Calculated properties

Task: estimate the hybrid DFT (HSE06) result for Ba₂Al₃GaO₈ (space group P1, triclinic).
Answer: theoretical energy gap 5.46 eV